{"formula": "BaAg₂ZnGe", "sg": "Imm2", "xc": "PBEsol", "density of states within about 0.4 eV of the Fermi level [states/eV per atom]": 0.370}